revTPSS predicts that ReSeS (rhenium selenide sulfide) in P-3m1, trigonal has a density of states within about 0.4 eV of the Fermi energy of 0.858 states/eV per atom.
rev-vdW-DF2 gives BN in Fmm2 (at 3 GPa) a unit cell dimension a of 2.507 Å, a unit-cell edge length b of 6.178 Å, a c-axis lattice parameter of 4.330 Å, a theoretical density of 2.457 g cm⁻³, a mean distance to the closest neighbouring atom of 1.445 Å and a minimum first-shell distance around N of 1.445 Å. In experiments on BN (phase not stated) at ambient pressure, the density is 2.3 g/cm³ (pyrolytic).